crystal, system, theory, Hf-O bond length of the newly formed bond in the product [Å]
hydroxylated m-HfO₂(1̄11) with 2.3 terminal and 2.3 bridging OH groups per nm², "reaction O-H* + HfCl4 → O-HfCl3* + HCl (first ligand exchange), 1.31 nm² surface cell", r²SCAN+rVV10, 2.00